Simulation summary

- monoclinic (P21/c) Hf0.5Zr0.5O2 with Y on 6.25% of the cation sites, Sc on 6.25% of the cation sites and compensating vacancies on 3.12% of the O sites, stress-free, one quasi-random Hf14Zr14Y2Sc2O62 cell: PBEsol (remark: not checked against measurements) mean optical dielectric constant 4.97
- HfO2 in the monoclinic P21/c phase, Ta substituting on 12.5% of cation sites and N on 6.25% of anion sites, stress-free, Hf28Ta4O60N4 SQS supercell, one configuration: LDA (remark: not checked against measurements) mean optical dielectric constant 5.37
- noncentrosymmetric orthorhombic Pca2₁ polymorph of Hf0.5Zr0.5O2, stress-free, Hf16Zr16O64 SQS supercell, one configuration: PBEsol (remark: not checked against measurements) mean optical dielectric constant 5.33
- Dy-doped, O-deficient tetragonal Hf0.5Zr0.5O2 (P42/nmc) with Dy on 12.5% of cation sites and compensating vacancies on 3.12% of O sites, stress-free, Hf14Zr14Dy4O62 SQS supercell, one configuration: PBEsol (remark: not checked against measurements; the tetragonal cell is distorted, and is tetragonal only on average; nearer to cubic than to tetragonal) mean optical dielectric constant 5.24